First-principles data

Within HSE06, ordered Mg₀.₅Cd₀.₅PbO₂ (P4mm, tetragonal) is found to have a computed band gap of 2.27 eV.
ZnSn2PbO4 (I4mm) was studied in PBE, where its mean electron effective mass equals 0.49 m_e.
Within GFN1-xTB (tight binding), Ti₂CN (Cmmm, orthorhombic) is found to have a volume of 9.5 Å³/atom.
Within r2SCAN+rVV10, ordered W₀.₅Mo₀.₅Te₀.₅Se₁.₅ (P1, triclinic) (under uniaxial strain of -1% in the [001] direction) is found to have a lattice constant a of 3.367 Å, a lattice constant b of 5.754 Å, a lattice constant c of 13.92 Å, a density of 8.165 g/cm³, a mean distance to the nearest neighbour of 2.554 Å and a shortest distance from Se to its first shell of neighbours of 2.518 Å.
Within optB88-vdW, VYSe₂Te₂ (P-6m2, hexagonal) is found to have a density of states within about 0.4 eV of the Fermi level of 0.735 states/eV per atom and a largest spin moment on one atom of 1.536 μB.
Within rev-vdW-DF2, Hf₃BC₂ (I4/mmm, tetragonal) is found to have a density of states within about 0.2 eV of the Fermi level of 0.272 states/eV per atom.
Within LDA, Ge2SbBiS5 (P3m1) (remark: doubtful) is found to have a hole mass (harmonic mean over directions) of 0.439 m_e.
Zr3Si3N8 (R3) was studied in PET-OMAD-S (machine-learned potential), where its elastic constant C44 equals 72.57 GPa, its Poisson's ratio (Hill average) equals 0.293, its longitudinal speed of sound in a polycrystal equals 7.333 km/s, its transverse speed of sound in a polycrystal equals 3.971 km/s and its elastic Debye temperature equals 582.6 K.
CdI2-type hafnium disulfide (+1.5% (0001) biaxial strain) was studied in PBE+D3(BJ), where its strain normal to the (0001) plane equals -0.587 %.
Within TASK, ordered MgS₀.₇₅Te₀.₂₅ (Cm, monoclinic) is found to have a mean electron effective mass of 0.37 m_e.
silica (SiO₂) (P6₂22, hexagonal) was studied in mBJ, where its computed band gap equals 8.23 eV. Experimentally, SiO2 (phase not stated) has a band gap of 9.0 eV (indirect).
Within PBE, vanadium dioxide (VO₂) (P4₂nm, tetragonal) (remark: not the ground state) is found to have a net magnetic moment of 0.00 μB/atom.
Within PBEsol, ordered Ge₀.₅Si₀.₅O₂ (P2₁, monoclinic) (under uniaxial strain of +0.8% in the [001] direction) is found to have a volume of 14.9 Å³/atom.
GaAlN2 (R3m) was studied in PBEsol+D3(BJ) (remark: without LO-TO splitting), where its highest zone-center phonon frequency equals 728 cm-1.
Within PBEsol, L12 TiCo3 (Pm-3m) (remark: without LO-TO splitting) is found to have a highest zone-center phonon frequency of 297 cm-1.
An isolated sheet of ZrWS₃Se was studied in HSE06 (remark: doubtful: this k-mesh is coarse for a metal), where its work function equals 6.14 eV.